Calculated properties

Crystal	Case	Theory	Remark	Result
elementary step *SiH2F2 → *SiH2F + *F on the Ni/Si-terminated (010) facet of NiSi in the cell setting with b < a < c	-	r2SCAN+rVV10//rev-vdW-DF2	the same calculation in rev-vdW-DF2 missed its lab check	forward activation barrier from the adsorbed reactant 0.77 eV; TS energy vs. gas-phase reactant -0.29 eV
a-In-Ga-O (cation ratio In:Ga = 1:5)	Ga atom (neighbours O at 1.85, 1.85 and 1.85 Å; H at 1.59 Å; nearest metal Ga at 2.96 Å; 1.59 Å from the defect) at interstitial H (charge -1; as H on metal; nearest metals Ga at 1.6 Å, In at 2.3 Å, Ga at 3.0 Å, In at 3.1 Å and Ga at 3.2 Å)	r2SCAN ΔSCF	not checked against measurements; a learned potential made the glass; usually not the lowest form at this charge; without the cell's charged background, about 0.2 eV higher per unit of positive charge	Ga 2p core-level binding energy shift relative to the Ga average in the defect-free film -0.24 eV
α-cristobalite SiO2(101) with 4.9 single silanols per nm²	band of the bend of OH bonded to Si (mixed with the Si-O stretch of OH bonded to Si; one mode per cell) at the reacting site before the step O-Hf(C5H5)(NMe2)(OH)* + H2O → O-Hf(C5H5)(OH)2* + HNMe2 (earlier: HfCp(NMe2)3 binds at O-H and loses NMe2 as HNMe2, then H2O replaces the grafted group's NMe2 with OH, releasing HNMe2), 1.6 nm² cell	r2SCAN+rVV10	such values missed their lab check in r2SCAN+rVV10	wave number (harmonic) 881 cm⁻¹
a-Si2N2O	reaction Si-O + H2S → Si-SH + H-O of one molecule with one Si-O bond, single typical site: bond length 1.64 Å, Si under attack with 1 O and 3 N neighbors, departing O with 2 Si neighbors and a bond angle of 114°	PBE0-D3(BJ) on r2SCAN+rVV10 geometries	a learned potential made the glass; the attacked bond doesn't fully break	calculated Γ-point electronic gap of the cell in the reaction's final state 5.04 eV